First-principles data

r²SCAN predicts that an Au2Ba8Pt(110) slab in C2/m (top layer Ba, then Ba and Au) has a surface energy of 0.4 J/m2.

r²SCAN gives FeNb2Ni3 in P63/mmc an energy of formation of -0.2 eV/atom.

r²SCAN gives a CPrRh3(100) slab in Pm-3m (top layer Rh2C, then PrRh and, on the other side, top layer PrRh, then Rh2C) a mean surface energy of 1.66 J/m² and a mean tensile surface stress averaged over directions of 3.8 N/m.

r²SCAN predicts that an ordered Mg0.5Zn0.5Ag(111) slab in Fm-3m (top layer half a plane of Mg, then Ag) has an outer atoms move out from slab middle (Mg) of -0.19 Å.